Computed values

formula & symmetry & theory & computed energy gap [eV] \\
\hline
MgH$_2$ & Cmce & HSE06 & 4.7 \\